1. a free-standing (100) film of 8 cation layers cut from tetragonal (P42/nmc) Hf0.5Zr0.5O2, indexed on a 3.6 × 3.6 × 5.2 Å cell, Hf and Zr in alternate planes, 1×2 cell, bare: r²SCAN+rVV10 (remark: this method missed its lab check; it may have no barrier to the lower form; only metastable) percentage change from bulk in the separation of cation layers 7 and 8 (labelled from the surface whose vacuum level is higher) -23.6 %
2. Pca2_1 ZrO₂ (011) slab in vacuum (8 cation layers), polar axis [001], coverage of 4 H₂O per 38 Å² on each face, with 1 H⁺ per 38 Å² shifted from the positive face to the negative face: r²SCAN+rVV10 (remark: not checked against measurements) cation interlayer relaxation Δd_7,8 vs. bulk (counted from the P+ surface) -3.4 %